Calculated properties

When the reaction Ni(tmeda)Cl2(g) + 3 Al(CH3)3(g) → NiAl(s) + 2 Al(CH3)2Cl(g) + tmeda(g) + 5 CH3(g) (tmeda: tetramethylethylenediamine) is calculated with ωB97M(2) with measured sublimation enthalpies and rev-vdW-DF2's formation energy of the solid (remark: the same calculation in ωB97M-V missed its lab check), the ΔrH(298 K) is 6.50 eV.

When the reaction 2 Ni(EtCp)2(g) + 9/2 [AlH(CH3)2]2(g) → Ni2Al3(s) + 6 Al(CH3)3(g) + 4 cyclo[C(CHCH3)CHCHCHCH](g) + 13/2 H2(g) is calculated with ωB97M-V with measured sublimation enthalpies and rev-vdW-DF2's formation energy of the solid (remark: this method missed its lab check), the ΔrH(298 K) is 2.86 eV.